Simulation summary

## TaRuN2 (space group P-6)
DFT (PBEsol) results
average DOS within approximately ±0.4 eV of the Fermi level: 0.638 states/eV per atom

## WIr3O8 (space group R-3)
DFT (PBEsol) results
average DOS within approximately ±0.4 eV of the Fermi level: 0.320 states/eV per atom

## HfCd2 (space group P63/mmc), -1% biaxial strain in the (0001) plane
DFT (PBE) results
average DOS within approximately ±0.4 eV of the Fermi level: 0.953 states/eV per atom
strain energy: 2.094 meV/atom
half-trace of the in-plane stress tensor (compression negative): -1.791 GPa

## HfZr3Mo2N6 (space group P-3m1), -1% biaxial strain in the (11-20) plane
DFT (PBEsol) results
average DOS within approximately ±0.4 eV of the Fermi level: 0.418 states/eV per atom
strain energy: 4.445 meV/atom
half-trace of the in-plane stress tensor (compression negative): -6.083 GPa

## Co4Hf4Si7 (space group I4/mmm)
LAK results
average DOS within approximately ±0.4 eV of the Fermi level: 0.375 states/eV per atom

## Pb4C3Ge (space group P63mc)
rev-vdW-DF2 results
average DOS within approximately ±0.4 eV of the Fermi level: 0.245 states/eV per atom

## HfTi2Ta3N6 (space group Pmm2), +0.75% uniaxial strain along [001]
DFT (r2SCAN) results
average DOS within approximately ±0.4 eV of the Fermi level: 0.385 states/eV per atom
strain energy: 0.709 meV/atom
uniaxial stress (+ tensile, − compressive): 2.478 GPa

## FeSe (space group P63/mmc), no spin
MS2 results
average DOS within approximately ±0.4 eV of the Fermi level: 0.572 states/eV per atom

## Si6C5Ge (space group Cm)
DFT (PBEsol) results
average DOS within approximately ±0.4 eV of the Fermi level: 0.085 states/eV per atom

## AsAl3B2N6 (space group P3m1)
vdW-DF-cx results
remark: doubtful
average DOS within approximately ±0.4 eV of the Fermi level: 0.240 states/eV per atom

## Hf2ZrCN2 (space group C2), Imm2 order
DFT (PBEsol) results
average DOS within approximately ±0.4 eV of the Fermi level: 0.257 states/eV per atom

## Hf2Zr3Ti3Si8 (space group Pmm2), at 3 GPa
optB88-vdW results
average DOS within approximately ±0.4 eV of the Fermi level: 0.498 states/eV per atom

## Au2In6Sn (space group P-3m1), +2.4% biaxial strain in the (0001) plane
DFT (r2SCAN) results
remark: doubtful
average DOS within approximately ±0.4 eV of the Fermi level: 0.328 states/eV per atom
strain energy: 9.497 meV/atom

## Sc3B5N8 (space group P3m1), on the lattice of Al3B5N8
DFT (LDA) results
average DOS within approximately ±0.4 eV of the Fermi level: 0.268 states/eV per atom

## Ru2CoPtSi8 (space group R-3m)
AM05 results
average DOS within approximately ±0.4 eV of the Fermi level: 0.414 states/eV per atom

## Co2NiRuSi8 (space group Pmm2)
DFT (r2SCAN) results
average DOS within approximately ±0.4 eV of the Fermi level: 0.319 states/eV per atom